Crystal & Symmetry & System & Functional & Result & expt. \\
\hline
MoCa$_{3}$O$_{6}$ & P2$_{1}$/c & - & hybrid DFT (HSE06) & formation energy -2.71 eV per atom & - \\
ordered Mg$_{0.5}$Hg$_{0.5}$Te & I$\bar{4}$2d & temperature: 300, mass of: Hg, mass: 63.5 & Boltzmann equation in r²SCAN+rVV10, with Hg's mass set to 63.5 & share of the lattice thermal conductivity that is tunnelling between modes at 300 K by the Boltzmann equation in r2SCAN, with one element's mass changed 6.78 %; share of the heat-carrying phonons' scattering that is by four-phonon collisions at 300 K by the Boltzmann equation in r2SCAN, with one element's mass changed 37.9 %; free path beyond which half of the heat is carried at 300 K by the Boltzmann equation in r2SCAN, with one element's mass changed 42.4 nm; lattice thermal conductivity along a at 300 K by the Boltzmann equation in r2SCAN, with one element's mass changed 1.39 W/(m K); lattice thermal conductivity along b at 300 K by the Boltzmann equation in r2SCAN, with one element's mass changed 1.39 W/(m K); lattice thermal conductivity along c at 300 K by the Boltzmann equation in r2SCAN, with one element's mass changed 1.39 W/(m K) & - \\
disodium tellurite & P2$_{1}$/c & (001) surface plane & DFT (r2SCAN) & surface energy 0.30 J/m² & - \\
AlGaAsP & R3m & - & DFT (r2SCAN) & lattice thermal conductivity in its best direction at 300 K by the Boltzmann equation in r2SCAN 51.76 W/(m K) & - \\
GaNi$_{2}$S$_{3}$ & Cc & (001) surface plane & DFT (r2SCAN) & surface energy 0.57 J/m² & - \\
Ti$_{6}$O$_{2}$N & P$\bar{3}$1m & - & phonons alone in r²SCAN, at 300 K & mean free path of electrons at 300 K in r2SCAN, with any correction for spin-orbit coupling 2.0 nm; phonon-limited resistivity at 300 K in r2SCAN, with any correction for spin-orbit coupling 88.04 μΩ cm & - \\
alpha-Li$_{4}$ZnP$_{2}$O$_{8}$ & - & - & r²SCAN+U & bulk modulus 65 GPa & - \\
SnBeK$_{2}$Te$_{4}$ & I$\bar{4}$2m & - & derived from AMSET without the carriers' screening of phonons (r²SCAN's bands fitted to HSE06's, with spin-orbit coupling), and from the phonons' Boltzmann equation (r²SCAN) & peak figure of merit with electrons at 300 K for the calculated lattice 0.0543 & - \\
iron(III) antimonate & I4$_{1}$md & - & r²SCAN+U & density 6.03 g/cm³; energy above competing phases -80 meV/atom & FeSbO4 (rutile, P42/mnm): density 6 g/cm³ (powder) \\
Zn$_{3}$Sr$_{4}$Si$_{5}$ & P$\bar{6}$m2 & - & Meep, on r²SCAN & wire-grid extinction ratio at 365 nm 25.5 dB; wire-grid transmittance at 365 nm 65 % & - \\
magnesium nitride chloride & R$\bar{3}$m & - & DFT (r2SCAN) & shear modulus 55 GPa; Young's modulus 136 GPa & - \\
Ir$_{2}$LaAs$_{2}$ & P4/nmm & - & rev-vdW-DF2 & calculated band gap 0.00 eV & - \\